[r²SCAN] RbAgBr₃ in I4/m, neutral Rb vacancy, 30-atom cell: average DOS within approximately ±0.4 eV of the Fermi level = 0.341 states/eV per atom
[r²SCAN] Ti₃AlO in Cmcm: crystallographic density Dx = 4.509 g/cc, average nearest-neighbor distance ⟨dNN⟩ = 2.214 angstrom, lattice parameter a = 3.026 angstrom, lattice parameter b = 10.69 angstrom, unit-cell parameter c = 8.496 angstrom, average bond length from Al to its 11 closest atoms = 2.808 angstrom
[r²SCAN] Ga₃AlB₄N₈ in P3m1, Si substitutional on B (site 2 of 4), 25% Si: calculated E_LUMO − E_HOMO = 0.000 eV
[r²SCAN] CoBiAsO₅ in P1̄, neutral O vacancy (site 1 of 5), 32-atom cell, from the pure elements: E_f = 2.66 eV
[HSE06] ZrTi2Al5 in C2/m: average DOS within approximately ±0.4 eV of the Fermi level = 0.373 states/eV per atom
[HSE06] MnPtCuAl(110) surface in F4̄3m, 6.4 Å film: electron work function = 4.61 eV
[r2SCAN+rVV10] YPtP in P-6m2, Sc substituting for Y, 1 in 12: average DOS within approximately ±0.4 eV of the Fermi level = 0.357 states/eV per atom
[HSE06] PdNiCu₂(112̄0) surface in R3̄m, 6.5 Å film (remark: doubtful: it includes the strain energy of another functional's geometry): surface energy γ = 1.43 J/m²